Computed values

| Crystal | Symmetry | Functional | Result |
|---|---|---|---|
| AgBiOSe | P4/nmm | ensemble Monte Carlo (on r²SCAN's valleys corrected by HSE06) | relative decrease in electron velocity between the peak-velocity field and twice that field 29 %; peak electron drift velocity 1.46 10⁷ cm/s; field E at which electron v_d reaches 90% of v_max 65 kV/cm; electron drift mobility in the field direction from Monte Carlo simulation 250 cm²/(V s); field strength at which the electron drift velocity v_d peaks 88 kV/cm; average energy per electron in an electric field of 100 kV/cm 0.346 eV |
| Sr4As2O | I4/mmm | ensemble Monte Carlo (on r²SCAN's valleys corrected by HSE06) | relative decrease in electron velocity between the peak-velocity field and twice that field 32 %; peak electron drift velocity 1.24 10⁷ cm/s; field E at which electron v_d reaches 90% of v_max 99 kV/cm; electron drift mobility in the field direction from Monte Carlo simulation 120 cm²/(V s); field strength at which the electron drift velocity v_d peaks 130 kV/cm; average energy per electron in an electric field of 20 kV/cm 0.044 eV |
| y-Y2Si2O7 | - | ensemble Monte Carlo (on r²SCAN's valleys corrected by HSE06) | relative decrease in electron velocity between the peak-velocity field and twice that field 42 %; peak electron drift velocity 1.61 10⁷ cm/s; field E at which electron v_d reaches 90% of v_max 520 kV/cm; electron drift mobility in the field direction from Monte Carlo simulation 82 cm²/(V s); field strength at which the electron drift velocity v_d peaks 770 kV/cm; average energy per electron in an electric field of 300 kV/cm 0.071 eV |
| Zn4BeS5 | I-4m2 | ensemble Monte Carlo (on r²SCAN's valleys corrected by HSE06) | relative decrease in electron velocity between the peak-velocity field and twice that field 17 %; peak electron drift velocity 1.72 10⁷ cm/s; field E at which electron v_d reaches 90% of v_max 68 kV/cm; electron drift mobility in the field direction from Monte Carlo simulation 470 cm²/(V s); average energy per electron in an electric field of 100 kV/cm 0.222 eV; electron ⟨v⟩ over the first 50 nm travelled at F = 100 kV/cm 1.752 10⁷ cm/s |